We ran optB88-vdW on orthorhombic mercury dibromide [Cmc21] (at 1.5 GPa) (remark: doubtful) and found that its wavenumber of the lowest-lying optical phonon at the Brillouin zone centre (negative if imaginary) is 28.12 cm-1.

We ran r²SCAN+rVV10 on monoclinic HfSnS2Se2 [Cm] and found that its wavenumber of the lowest-lying optical phonon at the Brillouin zone centre (negative if imaginary) is 50.93 cm-1.

We ran PET-MAD-S 1.6 (machine-learned potential) on tetragonal CuHfN2 [I41/amd] and found that its wavenumber of the lowest-lying optical phonon at the Brillouin zone centre (negative if imaginary) is 77.24 cm-1.

We ran MACE-MPA-0 (machine-learned potential) on ScGa3Al3N7 [Cm] and found that its wavenumber of the lowest-lying optical phonon at the Brillouin zone centre (negative if imaginary) is 114.4 cm-1.